DFT results

orthorhombic Zn₃CaO₄ (space group Pmm2, no. 25)
functional: DFT (r2SCAN)
volume: 13.0 Å³/atom

tetragonal SiGeO₄ (space group I4₁md, no. 109), -2% uniaxial strain along [001]
functional: PBEsol+D3(BJ)
volume: 8.6 Å³/atom

MgCdGa2Al2O8 (space group Imm2), +1% uniaxial strain along [100]
functional: DFT-PBEsol
mean electron effective mass: 0.28 m_e

tetragonal Fe₂GdGe₂ (space group I4/mmm, no. 139)
functional: PET-OMat-S (machine-learned potential)
volume: 16.5 Å³/atom

tetragonal Ir₂LuSi₂ (space group I4/mmm, no. 139), on the lattice of LaIr2Si2
functional: DFT-PBEsol
resistivity times mean free path, ρλ (along c): 12.98 10⁻¹⁶ Ω m²

tetragonal PbCdMnFe (space group P4mm, no. 99)
functional: SevenNet-l3i5 (machine-learned potential)
volume: 18.3 Å³/atom

trigonal Sn₃Ag₂Au₃Pd₄ (space group P3̄m1, no. 164)
functional: DFT (r2SCAN)
volume: 17.7 Å³/atom

rhombohedral InNaF₄ (space group R3̄m, no. 166)
functional: SevenNet-0 (machine-learned potential)
volume: 13.4 Å³/atom